First-principles data

## CdPbS$_{2}$ (C2/m)
r2SCAN results
volume: 23.5 Å3/atom

## Y$_{2}$Sn$_{3}$Si (C222$_{1}$)
HISS results
volume: 25.9 Å3/atom

## Sn2O3 (R-3)
r2SCAN+rVV10 results
volume: 16.8 Å3/atom

## NbCr$_{2}$Se$_{6}$ (C2/m)
r2SCAN+rVV10 results
volume: 21.3 Å3/atom

## CoNiCu (P4mm)
PBEsol results
volume: 10.7 Å3/atom

## In3GaV4O16 (C2)
r2SCAN results
volume: 10.7 Å3/atom

## Ca2RuGa (R3m)
HSE03 results
volume: 28.6 Å3/atom

## Cs$_{2}$NiPo$_{2}$ (Immm)
r2SCAN+rVV10 results
volume: 38.7 Å3/atom

## Ta$_{2}$NbMo$_{8}$ (C2/m)
PBEsol results
volume: 15.9 Å3/atom

## Sc$_{3}$Cu (Pnma)
PBEsol results
volume: 20.1 Å3/atom

## Y$_{2}$O$_{2}$BrI (P4mm)
MACE-MPA-0+D3(BJ) (machine-learned potential) results
remark: doubtful: it relaxed to a cell whose proportions differ from the given one's by over 8%
volume: 20.8 Å3/atom

## NiCu$_{4}$Ag$_{2}$Zn (P4/mmm)
MACE-MPA-0 (machine-learned potential) results
volume: 13.6 Å3/atom